Calculated properties

H interstitial in amorphous Ga-Zn-O (Ga:Zn = 5:1), charge -1, as a hydroxyl whose O is bonded to Ga at 1.96 Å, Ga at 1.98 Å, with the next O 1.99 Å from H | r²SCAN (remark: a learned potential made the glass; this method's wavenumbers just missed their lab check) | harmonic O-H stretch wavenumber 3657 cm-1 | O-H bond length 0.969 Å | Bader charge of H 0.58 e
an O vacancy near the interface of orthorhombic Hf0.5Zr0.5O2(100) on amorphous SiO2, 5.7 Å into the orthorhombic Hf0.5Zr0.5O2 from interface 2, at a site bonded to 2 Hf + 1 Zr | HSE06 (remark: one site in one model) | net spin moment (charge state -1) 1 μB | shortest distance across the vacancy, Hf-Zr (charge state -1) 3.30 Å | largest Hirshfeld spin of one atom, on Zr (charge state -1) 0.30 μB
an In vacancy with added 3 H near the interface of amorphous Al2O3 on bixbyite In2O3(001), 3.7 Å into the bixbyite In2O3 from interface 1 | HISS (remark: one site in one model; not checked against measurements) | binding energy (positive if bound) relative to 3 free H atoms (charge +1 before and after) 14.94 eV | binding energy (positive if bound) relative to 3 free H atoms (charge 0 before and after) 15.25 eV | binding energy (positive if bound) relative to 3 free H atoms (Fermi level at the VBM of bixbyite In2O3) 14.94 eV | binding energy (positive if bound) relative to 3 free H atoms (Fermi level at mid-gap of bixbyite In2O3) 15.25 eV | binding energy (positive if bound) relative to 3 free H atoms (Fermi level at the CBM of bixbyite In2O3) 11.55 eV
α-AlF3(01-12) plus one AlF3 unit, reaction Al(C2H5)* + F* + Zn(C2H5)2(g) → Al(C2H5)2* + ZnF(C2H5)(g) at the added Al atom (originally bonded to 5 F), 1.92 nm² cell | RPBE//r2SCAN+rVV10 (remark: not checked against measurements; a state may be metastable) | reaction energy of the ligand's uptake 1.24 eV
dried non-crystalline SiO2 with strained, surface-exposed Si and free OH at an areal density of 1.4 nm⁻², C atom (in C2H6Ga; bonded to 3 H and Ga; one of 2 alike) of reacted GaMe3 (split into C2H6Ga (on O) and CH3 (on Si)), coverage 0.69 per nm² | r2SCAN ΔSCF on r2SCAN+rVV10 geometries (remark: not checked against measurements; one small patch, and a learned potential made the glass; the surface is metastable, as it has a lower form; other products may be lower) | core-level C 1s binding-energy shift (relative to C bonded to 3 H and Ga in gaseous GaMe3) 0.17 eV | initial-state part of the C 1s shift (relative to C bonded to 3 H and Ga in gaseous GaMe3) 0.96 eV | final-state (screening) part of the C 1s shift (relative to C bonded to 3 H and Ga in gaseous GaMe3) -0.79 eV
isolated Cr atom on free-standing monolayer 1H-MoS2 containing a tilt grain boundary of misorientation angle 21.8° made of 5- and 7-membered rings with S-S homoelemental bonds | r2SCAN+rVV10 (remark: not checked against measurements; assumes that the spin changes freely; leaving the opening costs more) | barrier to pass through the sheet from its deepest site 1.42 eV
amorphous InGaZnO4, O atom (bonded to 1 In and 3 Ga; 2.93 Å from the defect) at an O vacancy holding one H (charge -1; as H on metal; the missing O was bonded to 2 In, 1 Ga and 1 Zn; nearest metals Zn at 1.6 Å, Ga at 2.2 Å, In at 2.4 Å, Ga at 3.1 Å and In at 3.3 Å) | r²SCAN (remark: such values missed their lab check; a learned potential made the glass; metals trap two of the electrons, and in HSE06 such forms are almost never as stable as charge +1; the sign means little, as η is near 1) | quadrupole coupling C_Q of ¹⁷O 3.02 MHz | field-gradient asymmetry η 0.92
beta-Ga2O3, substitutional Fe impurity at the Ga site (Fe(Ga)), octahedral Ga site, neutral, 5 unpaired electrons, 1e20 defects/cm³ | HSE06 (partly with r2SCAN force constants) + T-matrix and Boltzmann transport (remark: the same calculation in r2SCAN missed its lab check; leaves out scattering by the defect's spin or reorientation; the change in the bonds probably reaches beyond the atoms calculated; the longest shear waves are probably too slow) | mean phonon-defect scattering rate (1 THz) 0.013 ns⁻¹
Cu [Fm-3m], pair of substitutional W and F atoms on the Cu sublattice, 108-site supercell, 4.11 Å apart, on lattice sites 3.57 Å apart, sharing no host neighbours | r²SCAN | change in the relaxation volume on pairing 0.6 Å³ | largest displacement of a host atom 0.08 Å | Bader charge of W 0.54 e | shortest W-Cu distance 2.56 Å | displacement of W off the lattice site 0.00 Å | Bader charge of F -0.75 e
bare Ru(0001), tetrakis(dimethylamido)hafnium adsorbed on a full inhibitor layer of 2,2,6,6-tetramethyl-3,5-heptanedione (enol) (bound by Hthd → C11H19O2* + ½ H2; 1.9 per nm²), less one molecule per cell,, 1.57 nm² cell | rev-vdW-DF2//r2SCAN+rVV10 (remark: not checked against measurements) | molecular adsorption energy (negative if bound) -0.92 eV
silicon–chlorine bond scission in SiCl3-Cl on reaction with OH⁻ under aqueous conditions, 3 further explicit waters, etchant at 1 mol/L, associative path | PBE0-D3(BJ)/SMD//B3LYP-D4 (remark: this method missed its lab check) | Gibbs energy barrier at 25 °C (largest rise from the reactants or any minimum reached first) 55.8 kJ/mol | log10 of the Eyring rate per bond in s⁻¹ (25 °C, 1 mol/L of etchant) 3.0
amorphous HfO2 with 6.7 OH groups/nm², N atom (bonded to 2 C and Sn; one of 2 alike) of intact adsorbed Sn(NMe2)4, coverage 0.84 per nm² | PBEsol ΔSCF on r2SCAN+rVV10 geometries (remark: its lab check passed, but had no case like this; one small patch, and a learned potential made the glass; at best metastable, as a reacted form is lower; a bond of the surface opens) | core-level N 1s binding energy (from the vacuum level of the adsorbate-free surface, calibrated to one measured line) 402.65 eV